crystal; case; method; remark; result
Ge (Fd-3m) with As on 1.56% of the Ge sites (6.8×10²⁰ cm⁻³); periodic array of neutral dopants, at the undoped r2SCAN lattice, no spin-orbit coupling, conduction band edge taken at L; HSE06 on r2SCAN geometries; "this method missed its lab check; the band edge that is followed isn't the host's outermost in this method"; calculated bandgap shift of the undoped host with the same number of added electrons and a uniform compensating background -0.028 eV
SnO2 (P42/mnm) with Sb on 4.17% of the Sn sites (1.1×10²¹ cm⁻³); periodic array of neutral dopants, at the undoped r2SCAN lattice, no spin-orbit coupling; TASK on r2SCAN geometries; the same calculation in HSE06 missed its lab check; "calculated bandgap shift of the undoped host with the same number of added electrons and a uniform compensating background -0.021 eV; increase in the optical gap ΔE_g,opt (undoped host, equal electron density in jellium) 1.390 eV; electron optical effective mass (undoped host, same electron concentration, jellium background) 0.412 m₀; unscreened plasma frequency of the undoped host with the same number of electrons in a jellium background 1.96 eV"
GaAs (F-43m) with Te on 3.12% of the As sites (6.9×10²⁰ cm⁻³); periodic array of neutral dopants, at the undoped r2SCAN lattice, no spin-orbit coupling; TASK on r2SCAN geometries; the same calculation in HSE06 missed its lab check; calculated bandgap shift of the undoped host with the same number of added electrons and a uniform compensating background -0.015 eV
R3m-phase InGaZnO4 doped on the In site at Nb/(Nb + In) = 11.1 at.% (1.4×10²¹ Nb atoms/cm³); crystal with Ga and Zn in separate layers, periodic array of neutral dopants, at the undoped r2SCAN lattice, site symmetry m, no spin-orbit coupling; LAK on r2SCAN geometries; "the same calculation in HSE06 missed its lab check; another form is close in energy, and other methods may prefer it"; "calculated bandgap shift of the undoped host with the same number of added electrons and a uniform compensating background 0.017 eV; increase in the optical gap ΔE_g,opt (undoped host, equal electron density in jellium) 1.343 eV; electron optical effective mass (undoped host, same electron concentration, jellium background) 0.465 m₀; unscreened plasma frequency of the undoped host with the same number of electrons in a jellium background 2.01 eV"